At the PBE0-D3(BJ)//ωB97X-D3(BJ) level, the gas-phase oxidative addition Ir(EtCp) + HBr → IrH(EtCp)Br (remark: the same calculation in ωB97M-V missed its lab check on transition metals' reaction enthalpies; strong spin-orbit coupling is left out) shows a reaction enthalpy at 298 K of -370.6 kJ/mol.
At the r2SCAN-D4//ωB97X-D3(BJ) level, the gas-phase reaction MoH2Cp2 + cyclo[NHSiH2NHSiH2] → MoH(cyclo[NSiH2NHSiH2])Cp2 + H2 (second reactant: a molecular model of a silazane ring of two Si; surface modeled: silicon nitride) (remark: not checked against measurements; a structure keeps a stray imaginary mode) shows a reaction enthalpy at 298 K of 19.0 kJ/mol.
According to PBE0-D3(BJ)//ωB97X-D3(BJ), the gas-phase abstraction Ni(tmeda)Cl2 + O → Ni(CH3N(CH3)CH2CHN(CH3)CH3)Cl2 + OH (tmeda: tetramethylethylenediamine) (remark: the same calculation in ωB97M-V missed its lab check on transition metals' reaction enthalpies; spin-contaminated) has a reaction enthalpy at 298 K of -74.1 kJ/mol.
According to PBE0-D3(BJ)//ωB97X-D3(BJ), the gas-phase insertion Sn(CH3)4 + SiCl2 → Sn(SiCl2CH3)(CH3)3 has a reaction enthalpy at 298 K of -209.5 kJ/mol.
At the CCSD(T)//ωB97X-D3(BJ) level, the homogeneous gas reaction HfI4 + SiHCl → Hf(SiHClI)I3 (bond insertion) (remark: the same calculation in ωB97M-V missed its lab check on transition metals' reaction enthalpies; the bond is only partly broken in the product) shows a reaction enthalpy at 298 K of -105.0 kJ/mol.
At the PW6B95-D3(BJ)//ωB97X-D3(BJ) level, the gas-phase protolysis MoH(O)2Br + H2 → MoH2(O)2 + HBr (remark: the same calculation in ωB97M-V missed its lab check on transition metals' reaction enthalpies) shows a reaction enthalpy at 298 K of 147.1 kJ/mol.
According to ωB97M-V//ωB97X-D3(BJ), the gas-phase oxidative addition Rh(MeCp) + HBr → RhH(MeCp)Br (remark: this method missed its lab check on transition metals' reaction enthalpies) has a reaction enthalpy at 298 K of -206.8 kJ/mol, a Gibbs energy of reaction at 100 °C and 1 bar of -149.0 kJ/mol, a Gibbs energy of reaction at 200 °C and 1 bar of -133.0 kJ/mol, a Gibbs energy of reaction at 300 °C and 1 bar of -116.9 kJ/mol and a Gibbs energy of reaction at 400 °C and 1 bar of -100.9 kJ/mol.
At the PW6B95-D3(BJ)//ωB97X-D3(BJ) level, the gas-phase ligand exchange Ta(CH3)3Cl2 + Zn(C2H5)2 → Ta(C2H5)(CH3)3Cl + Zn(C2H5)Cl (remark: not checked against measurements) shows a reaction enthalpy at 298 K of 26.5 kJ/mol.
At the CCSD(T)//ωB97X-D3(BJ) level, the ligand-exchange pathway from MoO2I2 + TiCl4 to MoO2ClI + TiCl3I in the gas phase (remark: not checked against measurements) shows a reaction enthalpy at 298 K of 11.8 kJ/mol.
According to r2SCAN-D4//ωB97X-D3(BJ), the gas-phase oxygen transfer Pt(acac)2 + N2O → PtO(acac)2 + N2 (acac: acetylacetonate) (remark: the same calculation in ωB97M-V missed its lab check on transition metals' reaction enthalpies) has a reaction enthalpy at 298 K of 70.1 kJ/mol.
According to PW6B95-D3(BJ)//ωB97X-D3(BJ), the gas-phase protolysis WH(O)Cl3 + H2 → WH2(O)Cl2 + HCl (remark: the same calculation in ωB97M-V missed its lab check on transition metals' reaction enthalpies) has a reaction enthalpy at 298 K of 65.1 kJ/mol.
According to PW6B95-D3(BJ)//ωB97X-D3(BJ), the gas-phase oxidative addition NiCl2 + CH3OH → NiH(CH3O)Cl2 (remark: the same calculation in ωB97M-V missed its lab check on transition metals' reaction enthalpies; a species has a lower, rearranged form; a species is a high-lying triplet, not what would really form) has a reaction enthalpy at 298 K of 218.7 kJ/mol.
At the PW6B95-D3(BJ)//ωB97X-D3(BJ) level, the silylation channel of the gas-phase GeH4 + SiH2Cl2 reaction leading to GeH3SiHCl2 + H2 (remark: not checked against measurements) shows a reaction enthalpy at 298 K of -2.5 kJ/mol.
At the PBE0-D3(BJ)//ωB97X-D3(BJ) level, the gas-phase protolysis TaH3Cp2 + HCl → TaH3CpCl + CpH (remark: the same calculation in ωB97M-V missed its lab check on transition metals' reaction enthalpies) shows a reaction enthalpy at 298 K of 70.8 kJ/mol.
According to PBE0-D3(BJ)//ωB97X-D3(BJ), the homogeneous gas-phase protolytic reaction between Sn(CH3)(NH2)3 and NH3 producing Sn(NH2)4 and CH4 has a reaction enthalpy at 298 K of -21.1 kJ/mol.
At the r2SCAN-D4//ωB97X-D3(BJ) level, the gas-phase protolysis InCp + HI → InI + CpH shows a reaction enthalpy at 298 K of -41.7 kJ/mol.
At the r2SCAN-D4//ωB97X-D3(BJ) level, the gas-phase insertion ScCp2Cl + SiF2 → Sc(SiClF2)Cp2 (remark: the same calculation in ωB97M-V missed its lab check on transition metals' reaction enthalpies; the bond is only partly broken in the product) shows a reaction enthalpy at 298 K of -108.3 kJ/mol.
According to CCSD(T)//ωB97X-D3(BJ), the gas-phase ligand exchange HfF4 + Ga(CH3)3 → Hf(CH3)F3 + Ga(CH3)2F (remark: not checked against measurements) has a reaction enthalpy at 298 K of 86.7 kJ/mol.
At the PBE0-D3(BJ)//ωB97X-D3(BJ) level, the gas-phase protolysis GeH3F + HF → GeH2F2 + H2 shows a reaction enthalpy at 298 K of -53.6 kJ/mol.
According to PBE0-D3(BJ)//ωB97X-D3(BJ), the homogeneous gas-phase protolytic reaction between MoCl2I3 and HI producing MoClI4 and HCl (remark: the same calculation in ωB97M-V missed its lab check on transition metals' reaction enthalpies) has a reaction enthalpy at 298 K of -12.3 kJ/mol.
At the r2SCAN-D4//ωB97X-D3(BJ) level, the ligand-exchange pathway from AlF3 + SnCl4 to AlClF2 + SnCl3F in the gas phase (remark: not checked against measurements) shows a reaction enthalpy at 298 K of 49.9 kJ/mol.
According to PBE0-D3(BJ)//ωB97X-D3(BJ), the gas-phase reaction HfCpCl3 + Si(OH)(NH2)3 → Hf(OSi(NH2)3)CpCl2 + HCl (second reactant: a molecular model of a silanol on nitride; surface modeled: silicon nitride) (remark: not checked against measurements; the new group bends back onto the metal, which a surface may not allow) has a reaction enthalpy at 298 K of -15.1 kJ/mol.
According to ωB97M-V//ωB97X-D3(BJ), the gas-phase oxidative addition Rh(EtCp) + H2S → RhH(EtCp)(SH) (remark: this method missed its lab check on transition metals' reaction enthalpies) has a reaction enthalpy at 298 K of -188.3 kJ/mol, a Gibbs energy of reaction at 100 °C and 1 bar of -124.0 kJ/mol, a Gibbs energy of reaction at 200 °C and 1 bar of -106.5 kJ/mol, a Gibbs energy of reaction at 300 °C and 1 bar of -89.0 kJ/mol and a Gibbs energy of reaction at 400 °C and 1 bar of -71.8 kJ/mol.
According to PW6B95-D3(BJ)//ωB97X-D3(BJ), Ru(CO)4 + HF → RuHF(CO)4 (gas phase, oxidative addition) (remark: the same calculation in ωB97M-V missed its lab check on transition metals' reaction enthalpies) has a reaction enthalpy at 298 K of -51.1 kJ/mol.